Calculated properties

Compound & Case & Functional & Shortest bond from adsorbate N to surface Ru [Å] \\
\hline
NH(CH3)2 adsorbed on clean Ru(0001) & coverage 0.99 per nm², intact & vdW-DF2 & 2.36 \\